Formula & Case & Functional & Remark & Result \\
\hline
bilayer of GaSe-type Ga2SeTe (Te-Ga-Ga-Se from the bottom) on ZrSe2 midway between AbC AccA and AbC BaaB stacking & bottom-up stacking notation, uppercase anions, strained into a commensurate 1×1 cell & HSE06-D3(BJ) on r²SCAN+rVV10 geometries & not checked against measurements; sensitive to the layer spacing, which this method didn't relax & energy relative to AbC AccA stacking 39.63 meV per unit cell \\
bilayer of GaSe-type GaInSe2 (Se-In-Ga-Se from the bottom) on SnSe2 in AbC CbbC stacking & bottom-up stacking notation, uppercase anions, strained into a commensurate 1×1 cell & rev-vdW-DF2 & not checked against measurements; sensitive to the choice of valence shells & energy relative to AbC AccA stacking 83.64 meV per unit cell; interlayer spacing d (between the facing atomic planes) 3.746 angstrom \\